| compound | space group | system | functional | net magnetic moment μ [μ_B/atom] |
|---|---|---|---|---|
| trigonal Fe2PCl | P3m1, No. 156 | lattice fixed to that of Co2PCl | PBE | 1.01 |
| orthorhombic Y2SbVO7 | Imma, No. 74 | - | PBE+U | 0.00 |
| hexagonal HfV | P-6m2, No. 187 | under 20 GPa pressure | AM05 | 0.00 |
| cobalt chloride | - | isolated sheet, uniaxially strained by +0.75% along a shortest lattice vector | r²SCAN | 1.00 |